DFT results

| formula | case | functional | remark | adsorbate net charge from Bader charge analysis [e] | Δφ on adsorption [eV] | highest harmonic wavenumber of the adsorbate [cm⁻¹] |
|---|---|---|---|---|---|---|
| HCOOH on the Ru(0001) surface at a hexafluoroacetylacetonate precoverage of 1.3 nm⁻² | 1.59 nm² cell, hfac: hexafluoroacetylacetonate | rev-vdW-DF2 | an adsorbed state may be short-lived | 0.05 | -0.26 | 3010 |
| chd adsorbed on Rh(111) precovered with 1.9 (MeCp) per nm² | 1.57 nm² cell, chd: 1,3-cyclohexadiene | rev-vdW-DF2 | - | -0.25 | -0.15 | 3021 |